{"compound": "GeC4", "space_group": "I41/a, tetragonal", "method": "r2SCAN", "heat of formation [eV/atom]": 0.7}
{"compound": "Sr6NiGe", "space_group": "P3m1", "method": "r2SCAN", "heat of formation [eV/atom]": -0.2}
{"compound": "YbMgS2", "space_group": "P3m1, trigonal", "method": "r2SCAN", "heat of formation [eV/atom]": -1.9}
{"compound": "Y2PtCu", "space_group": "Fm-3m, cubic", "method": "r2SCAN", "heat of formation [eV/atom]": -0.8}
{"compound": "K2ZrF6 (dipotassium hexafluorozirconate)", "space_group": "C2/c, monoclinic", "method": "r2SCAN", "heat of formation [eV/atom]": -3.7}
{"compound": "defect chalcopyrite CdGa2S4", "space_group": "I-4", "method": "r2SCAN", "heat of formation [eV/atom]": -0.8}
{"compound": "TaWAl6", "space_group": "P4/mmm, tetragonal", "method": "LDA", "heat of formation [eV/atom]": -0.2}
{"compound": "BaZn2Sn2", "space_group": "P4/nmm, tetragonal", "method": "r2SCAN+rVV10", "heat of formation [eV/atom]": -0.5}